PBEsol predicts that a neutral Si vacancy in LaCu6Si2 (P4/mmm) (36-atom cell) has a mean density of states in a window of roughly ±0.4 eV centred on EF of 0.382 states/eV per atom.
r2SCAN+D3(BJ)-ATM predicts that Y_La in rhombohedral LaScB₂O₆ (R3̄) (1 out of 4) has a substitution energy of 0.0 eV.